First-principles data

ZrTiZnGa (I-4m2) by rev-vdW-DF2 -> E<sub>form</sub> -0.39 eV/atom
MgBe3P2N6 (P1) by r2SCAN -> ρ 3.208 g/cm3, mean NN distance 1.678 angstrom, cell length a 4.610 angstrom, lattice parameter b 5.051 angstrom, lattice parameter c 5.060 angstrom, mean separation ⟨d⟩ between magnesium and its 4 closest neighbors 2.045 angstrom
HgSiF<sub>6</sub> (R-3) by r2SCAN (remark: without LO-TO splitting) -> top zone-centre optical mode 697 1/cm
Ba<sub>2</sub>RhVO<sub>6</sub> (Fm-3m) by PET-OMAD-S (machine-learned potential) -> polycrystalline longitudinal sound velocity 6.460 km/s, isotropic aggregate V<sub>S</sub> 3.566 km/s, elastic Debye temperature θ<sub>D</sub> 513.9 K